Calculated properties

According to r2SCAN+U, Ag2 F8 Fe1 (space group P-3m1) has a net magnetic moment of 0.00 μB/atom.
According to r2SCAN+U, ferric selenite (Fe2(SeO3)3) (space group P63/m) has a net magnetic moment of 0.00 μB/atom.
At the r2SCAN level, Cr1 Pt2 Sn4 (space group R-3m) shows a net magnetic moment of 0.52 μB/atom.
At the r2SCAN level, La1 Mn1 Ni2 (space group R-3m) shows a net magnetic moment of 0.00 μB/atom.
According to r2SCAN+U, Cu1 F6 Ni1 Rh1 (space group P42nm) has a net magnetic moment of 0.22 μB/atom.
At the r2SCAN level, Pt12 Rh1 Zn3 (space group P4/mmm) shows a net magnetic moment of 0.00 μB/atom.
At the r2SCAN+U level, Br2 Cu2 O5 Te2 (space group P-4) shows a net magnetic moment of 0.00 μB/atom.
According to r2SCAN+rVV10, Mo2 Te6 V1 (space group C2/m) has a net magnetic moment of 0.00 μB/atom.
At the r2SCAN+U level, Na4PuO5 (space group I4/m) shows a net magnetic moment of 0.00 μB/atom.
At the r2SCAN+U+rVV10 level, F5 H8 N2 V1 (space group Pnma) shows a net magnetic moment of 0.00 μB/atom.
At the r2SCAN level, ScTiN (space group Pnma) shows a net magnetic moment of 0.00 μB/atom.
According to r2SCAN+rVV10, Cl9 Mg2 Pu1 Rb3 (space group P-3m1) has a net magnetic moment of 0.40 μB/atom.
According to r2SCAN+U, Co2 Fe1 O24 P6 V3 (space group P1) has a net magnetic moment of 0.14 μB/atom.
According to r2SCAN, Co1 Cu6 S8 Sn1 (space group F-43m) has a net magnetic moment of 0.10 μB/atom.
According to r2SCAN+rVV10, Rb2PaPu2S6 (space group C2/m) has a net magnetic moment of 0.00 μB/atom.
According to r2SCAN, CaEu2OsO6 (space group P21/c) has a net magnetic moment of 1.00 μB/atom.
According to r2SCAN, Sc8Co2Ag (space group Imm2) has a net magnetic moment of 0.00 μB/atom.
At the r2SCAN+U level, Am1 O4 W1 (space group C2/c) shows a net magnetic moment of 1.17 μB/atom.
According to r2SCAN, Co2 Ti1 Y2 (space group Immm) has a net magnetic moment of 0.00 μB/atom.
According to r2SCAN, Pd9 Pt1 V2 (space group P4/mmm) has a net magnetic moment of 0.00 μB/atom.
At the r2SCAN level, Cd1 Cs1 F6 Sr1 (space group Imma) shows a net magnetic moment of 0.00 μB/atom.
At the r2SCAN level, dimanganese nitride (Mn2N) (space group P-31m) shows a net magnetic moment of 0.00 μB/atom.
At the r2SCAN+U level, K3 Ni1 O6 Pd2 (space group C2/m) shows a net magnetic moment of 0.25 μB/atom.
According to r2SCAN, Th2Ni7 (space group R-3m) has a net magnetic moment of 0.08 μB/atom.
According to r2SCAN, Cu1 Pd4 Pt1 (space group P2/m) has a net magnetic moment of 0.17 μB/atom.
At the r2SCAN level, Ni1 Pt2 Ru1 (space group I4/mmm) shows a net magnetic moment of 0.00 μB/atom.
At the r2SCAN+rVV10 level, C13H18Cl2FeN4O (space group P1) shows a net magnetic moment of 0.10 μB/atom.
At the r2SCAN level, Au1 Co1 Zn2 (space group P4/mmm) shows a net magnetic moment of 0.00 μB/atom.
According to r2SCAN, Ge1 Mn1 Ta1 (space group Pnma) has a net magnetic moment of 0.72 μB/atom.
At the r2SCAN level, Ag1 Ti2 V1 (space group P4/mmm) shows a net magnetic moment of 0.27 μB/atom.
At the r2SCAN level, In2 La5 Si2 (space group Cmce) shows a net magnetic moment of 0.00 μB/atom.
At the r2SCAN+rVV10 level, C7H17Br2MnNO4 (space group P21) shows a net magnetic moment of 0.00 μB/atom.